Computed values

crystal	space group	case	functional	remark	ionization energy [eV]
Bi2Sb2Se3Te3	Pm, no. 6	nanosheet, 1-layer-thick film	LDA	-	5.42
Ag2O4SnZn	C2/m, no. 12	(010) face, 6.4-Å-thick slab	PBE	-	5.43
Al3Ga2Sb5	C2, no. 5	(100) face, 14.6-Å-thick slab	r2SCAN+rVV10	-	4.63
CdSbSe3	-	neutral Se vacancy in a sheet, 30-atom cell	PBEsol	doubtful	5.63